We ran MACE-MPA-0 (machine-learned potential) on MgZrCo4 [F-43m] and found that its shear modulus (Hill average) is 53.15 GPa, its Young's modulus (Hill average) is 141.9 GPa, its elastic constant C11 is 201.5 GPa, its elastic constant C12 is 114.5 GPa, its elastic constant C44 is 60.77 GPa and its Poisson's ratio (Hill average) is 0.335. We ran PET-OMat-S (machine-learned potential) on BaLaCu4 [P6/mmm] and found that its shear modulus (Hill average) is 16.64 GPa, its Young's modulus (Hill average) is 44.89 GPa, its elastic constant C11 is 77.38 GPa, its elastic constant C12 is 49.80 GPa, its elastic constant C13 is 32.96 GPa and its elastic constant C33 is 65.69 GPa. When Li3Lu2ScPt3Pb3 [Imm2] is calculated with PET-OMAD-S (machine-learned potential), the shear modulus (Hill average) is 36.01 GPa, the Young's modulus (Hill average) is 95.90 GPa, the Poisson's ratio (Hill average) is 0.332, the longitudinal speed of sound in a polycrystal is 3.421 km/s, the transverse speed of sound in a polycrystal is 1.717 km/s and the elastic Debye temperature is 217.2 K. When SnC5Si2 [Amm2] is calculated with MACE-MPA-0 (machine-learned potential), the shear modulus (Hill average) is 28.37 GPa, the Young's modulus (Hill average) is 76.18 GPa, the Poisson's ratio (Hill average) is 0.343, the longitudinal speed of sound in a polycrystal is 5.721 km/s, the transverse speed of sound in a polycrystal is 2.800 km/s and the elastic Debye temperature is 393.4 K. When CaLaIn4 [Imm2] is calculated with PET-MAD-S 1.6 (machine-learned potential), the shear modulus (Hill average) is 33.23 GPa, the Young's modulus (Hill average) is 82.35 GPa, the Poisson's ratio (Hill average) is 0.239, the longitudinal speed of sound in a polycrystal is 3.868 km/s, the transverse speed of sound in a polycrystal is 2.264 km/s and the elastic Debye temperature is 248.4 K. We ran PET-MAD-S 1.6 (machine-learned potential) on YZrPd2 [Amm2] and found that its shear modulus (Hill average) is 28.32 GPa, its Young's modulus (Hill average) is 77.76 GPa, its Poisson's ratio (Hill average) is 0.373, its longitudinal speed of sound in a polycrystal is 4.195 km/s, its transverse speed of sound in a polycrystal is 1.890 km/s and its elastic Debye temperature is 231.6 K. We ran MACE-MPA-0 (machine-learned potential) on NbPt [Amm2] and found that its shear modulus (Hill average) is 69.26 GPa, its Young's modulus (Hill average) is 187.1 GPa, its Poisson's ratio (Hill average) is 0.351, its longitudinal speed of sound in a polycrystal is 4.609 km/s, its transverse speed of sound in a polycrystal is 2.210 km/s and its elastic Debye temperature is 288.5 K. We ran PET-MAD-S 1.6 (machine-learned potential) on CuAsO4 [I-4] and found that its shear modulus (Hill average) is 29.77 GPa, its Young's modulus (Hill average) is 72.92 GPa, its elastic constant C11 is 148.9 GPa, its elastic constant C12 is -31.56 GPa, its elastic constant C13 is 33.23 GPa and its elastic constant C33 is 47.19 GPa. When ordered Sn0.5Ge0.25Si0.25 [I2_12_12_1] is calculated with PET-OMAD-S (machine-learned potential), the shear modulus (Hill average) is 25.34 GPa, the Young's modulus (Hill average) is 65.71 GPa, the Poisson's ratio (Hill average) is 0.297, the Vickers hardness (empirical estimate) is 3.826 GPa, the longitudinal speed of sound in a polycrystal is 4.141 km/s and the transverse speed of sound in a polycrystal is 2.226 km/s. When RhIr4Al5 [P4/mmm] is calculated with PET-OMat-S (machine-learned potential), the shear modulus (Hill average) is 102.3 GPa, the Young's modulus (Hill average) is 265.8 GPa, the elastic constant C11 is 326.6 GPa, the elastic constant C12 is 166.2 GPa, the elastic constant C13 is 169.1 GPa and the elastic constant C33 is 318.2 GPa. When Y2Hf2GeSi [P4mm] is calculated with PET-OMat-S (machine-learned potential), the shear modulus (Hill average) is 40.05 GPa, the Young's modulus (Hill average) is 103.8 GPa, the elastic constant C11 is 116.5 GPa, the elastic constant C12 is 80.47 GPa, the elastic constant C13 is 53.57 GPa and the elastic constant C33 is 152.4 GPa. When CsCaCO3F [P-6m2] is calculated with SevenNet-0 (machine-learned potential), the shear modulus (Hill average) is 17.45 GPa, the Young's modulus (Hill average) is 46.53 GPa, the elastic constant C11 is 68.04 GPa, the elastic constant C12 is 32.70 GPa, the elastic constant C13 is 35.81 GPa and the elastic constant C33 is 75.03 GPa. When Ta2W2Mo [C2/m] is calculated with PET-MAD-S 1.6 (machine-learned potential), the shear modulus (Hill average) is 84.88 GPa, the Young's modulus (Hill average) is 221.7 GPa, the Poisson's ratio (Hill average) is 0.306, the longitudinal speed of sound in a polycrystal is 4.291 km/s, the transverse speed of sound in a polycrystal is 2.268 km/s and the elastic Debye temperature is 295.8 K. We ran SevenNet-l3i5+D3(BJ) (machine-learned potential) on Al4NP3 [P-4m2] and found that its shear modulus (Hill average) is 44.08 GPa, its Young's modulus (Hill average) is 115.0 GPa, its elastic constant C11 is 166.0 GPa, its elastic constant C12 is 60.25 GPa, its elastic constant C13 is 80.93 GPa and its elastic constant C33 is 113.7 GPa. When Sn2HfSiO8 [Cmmm] is calculated with PET-OMAD-S (machine-learned potential), the shear modulus (Hill average) is 105.0 GPa, the Young's modulus (Hill average) is 270.7 GPa, the Poisson's ratio (Hill average) is 0.289, the longitudinal speed of sound in a polycrystal is 7.027 km/s, the transverse speed of sound in a polycrystal is 3.828 km/s and the elastic Debye temperature is 570.8 K. We ran PET-OMat-S (machine-learned potential) on ordered GaP0.8As0.2 [I-4] and found that its shear modulus (Hill average) is 47.25 GPa, its Young's modulus (Hill average) is 116.4 GPa, its elastic constant C11 is 126.2 GPa, its elastic constant C12 is 40.35 GPa, its elastic constant C13 is 50.21 GPa and its elastic constant C33 is 116.6 GPa. We ran PET-OMAD-S (machine-learned potential) on Na2PbCl4 [Cmmm] and found that its shear modulus (Hill average) is 7.91 GPa, its Young's modulus (Hill average) is 19.90 GPa, its Poisson's ratio (Hill average) is 0.257, its longitudinal speed of sound in a polycrystal is 2.648 km/s, its transverse speed of sound in a polycrystal is 1.513 km/s and its elastic Debye temperature is 166.6 K. When ordered In0.5Al0.5P0.25As0.75 [P-4m2] is calculated with r2SCAN meta-GGA, the shear modulus (Hill average) is 37.82 GPa, the Young's modulus (Hill average) is 96.05 GPa, the elastic constant C11 is 128.2 GPa, the elastic constant C12 is 28.14 GPa and the elastic constant C13 is 52.64 GPa. When ordered Cs0.5Rb1.5Te [P-4m2] is calculated with PET-OMat-S (machine-learned potential), the shear modulus (Hill average) is 4.78 GPa, the Young's modulus (Hill average) is 12.51 GPa, the elastic constant C11 is 16.40 GPa, the elastic constant C12 is 8.83 GPa, the elastic constant C13 is 7.05 GPa and the elastic constant C33 is 18.64 GPa. We ran PET-OMAD-S+D3(BJ) (machine-learned potential) on Cd2Zn2S3Te [R3m] and found that its shear modulus (Hill average) is 18.31 GPa, its Young's modulus (Hill average) is 50.08 GPa, its elastic constant C11 is 87.99 GPa, its elastic constant C12 is 48.15 GPa, its elastic constant C13 is 43.74 GPa and its elastic constant C33 is 124.0 GPa. When Cs2HgPbSe4 [I-4] is calculated with PET-OMAD-S (machine-learned potential), the shear modulus (Hill average) is 3.82 GPa, the Young's modulus (Hill average) is 10.65 GPa, the elastic constant C11 is 38.03 GPa, the elastic constant C12 is 20.50 GPa, the elastic constant C13 is 10.50 GPa and the elastic constant C33 is 15.47 GPa. When YTaGa [P4/nmm] is calculated with SevenNet-l3i5 (machine-learned potential), the shear modulus (Hill average) is 18.42 GPa, the Young's modulus (Hill average) is 51.75 GPa, the elastic constant C11 is 113.6 GPa, the elastic constant C12 is 96.67 GPa, the elastic constant C13 is 61.72 GPa and the elastic constant C33 is 144.9 GPa. We ran DFT (PBEsol) on Ba2AlBiO6 [Fm-3m] and found that its shear modulus (Hill average) is 91.07 GPa, its Young's modulus (Hill average) is 224.9 GPa, its elastic constant C11 is 239.5 GPa, its elastic constant C12 is 92.40 GPa, its elastic constant C44 is 105.0 GPa and its Poisson's ratio (Hill average) is 0.235. We ran SevenNet-l3i5+D3(BJ) (machine-learned potential) on LaYCu2O4 [P-3m1] and found that its shear modulus (Hill average) is 23.99 GPa, its Young's modulus (Hill average) is 67.07 GPa, its elastic constant C11 is 145.4 GPa, its elastic constant C12 is 65.40 GPa, its elastic constant C13 is 90.09 GPa and its elastic constant C33 is 257.2 GPa. We ran AM05 on SnCuGe [F-43m] and found that its shear modulus (Hill average) is 7.85 GPa, its Young's modulus (Hill average) is 22.84 GPa, its elastic constant C11 is 119.2 GPa, its elastic constant C12 is 64.71 GPa, its elastic constant C44 is 2.21 GPa and its Poisson's ratio (Hill average) is 0.454. When In2Ga5P7 [I-4m2] is calculated with PET-OMAD-S (machine-learned potential), the shear modulus (Hill average) is 37.76 GPa, the Young's modulus (Hill average) is 96.75 GPa, the elastic constant C11 is 132.3 GPa, the elastic constant C12 is 31.45 GPa, the elastic constant C13 is 56.82 GPa and the elastic constant C33 is 108.9 GPa. When BiAlPAs [Cc] is calculated with MACE-MPA-0 (machine-learned potential), the shear modulus (Hill average) is 11.46 GPa, the Young's modulus (Hill average) is 30.91 GPa, the Poisson's ratio (Hill average) is 0.349, the longitudinal speed of sound in a polycrystal is 2.985 km/s, the transverse speed of sound in a polycrystal is 1.438 km/s and the elastic Debye temperature is 163.3 K. We ran MACE-MPA-0+D3(BJ) (machine-learned potential) on BeZn5S4Se2 [P3m1] and found that its shear modulus (Hill average) is 32.31 GPa, its Young's modulus (Hill average) is 85.21 GPa, its elastic constant C11 is 123.5 GPa, its elastic constant C12 is 62.93 GPa, its elastic constant C13 is 45.89 GPa and its elastic constant C33 is 149.1 GPa. We ran MACE-MPA-0 (machine-learned potential) on SnPb3Ge8 [Cm] and found that its shear modulus (Hill average) is 16.43 GPa, its Young's modulus (Hill average) is 44.02 GPa, its highest zone-centre vibration of the computed cell is 232.2 cm⁻¹, its energy of mixing from SnGe2 and PbGe2 in the Imma structure is 8.445 meV/atom, its Poisson's ratio (Hill average) is 0.339 and its longitudinal speed of sound in a polycrystal is 3.236 km/s. We ran MACE-MPA-0+D3(BJ) (machine-learned potential) on ordered In0.5Al0.5GaS3 [Cm] and found that its shear modulus (Hill average) is 31.48 GPa, its Young's modulus (Hill average) is 82.51 GPa, its Poisson's ratio (Hill average) is 0.310, its longitudinal speed of sound in a polycrystal is 5.405 km/s, its transverse speed of sound in a polycrystal is 2.835 km/s and its elastic Debye temperature is 347.3 K. When La2Co4AsP3 [Amm2] is calculated with MACE-MPA-0 (machine-learned potential), the shear modulus (Hill average) is 42.13 GPa, the Young's modulus (Hill average) is 112.0 GPa, the Poisson's ratio (Hill average) is 0.329, the longitudinal speed of sound in a polycrystal is 4.880 km/s, the transverse speed of sound in a polycrystal is 2.465 km/s and the elastic Debye temperature is 324.4 K. When Ti3ReNi2 [P4/mmm] is calculated with MACE-MPA-0 (machine-learned potential), the shear modulus (Hill average) is 51.90 GPa, the Young's modulus (Hill average) is 139.8 GPa, the elastic constant C11 is 256.5 GPa, the elastic constant C12 is 141.8 GPa, the elastic constant C13 is 109.8 GPa and the elastic constant C33 is 174.4 GPa.